{"formula": "ordered In0.5Ga0.25Al0.25P", "sg": "R3m", "case": "neutral phosphorus-on-gallium antisite defect, supercell size: 32 atoms", "xc": "DFT (LDA)", "highest spin magnetic moment among all atomic sites [μB]": 0.019}
{"formula": "AgCrTe2", "sg": "R3m", "case": "(11-20) slab, t_film = 4.1 Å", "xc": "DFT-PBE", "highest spin magnetic moment among all atomic sites [μB]": 3.074}
{"formula": "Mg3S2Se", "sg": "P3m1", "case": "arsenic at the sulfur position (site 2 of 2), 1 out of 8", "xc": "DFT (LDA)", "highest spin magnetic moment among all atomic sites [μB]": 0.307}
{"formula": "CrGaS2Br2", "sg": "Pmm2", "case": "nanosheet, 1 layer thick", "xc": "DFT (LDA)", "highest spin magnetic moment among all atomic sites [μB]": 3.096}